Simulation summary

Crystal, Symmetry, Case, Method, E_strain [meV per atom], Average of the two in-plane principal stresses (tension taken as positive) [GPa]
SnSiGe2, I-42d, "-3% biaxial strain in the (001) plane, other dimensions held", DFT-PBE, 21.38, -4.760